Calculated properties

The reaction O-H* + InMe3 → O-InMe2* + CH4 (first ligand exchange) on α-quartz SiO2(10-10) with 7.6 vicinal silanols per nm² (1.31 nm² cell) was studied in transition-state theory on ωB97M-V//r2SCAN+rVV10 with a CCSD(T) cluster correction (remark: r2SCAN+rVV10 missed its lab check on barriers), where its log10 of the rate of crossing the barrier in s⁻¹ (from the gas at 1 Torr, per free site, 100 °C) equals 2.3, its log10 of the rate of crossing the barrier in s⁻¹ (from the gas at 1 Torr, per free site, 200 °C) equals 1.7, its log10 of the rate of crossing the barrier in s⁻¹ (from the gas at 1 Torr, per free site, 300 °C) equals 1.3, its log10 of the rate of crossing the barrier in s⁻¹ (from the gas at 1 Torr, per free site, 400 °C) equals 1.1, its log10 of the rate constant of crossing the barrier in s⁻¹ (from the adsorbed state, 100 °C) equals 5.3 and its log10 of the rate constant of crossing the barrier in s⁻¹ (from the adsorbed state, 200 °C) equals 6.8.